Computed values

r2SCAN gives a TiGeSi(1 5 0) slab (Cmcm, orthorhombic) a surface energy of 1.3 J/m2.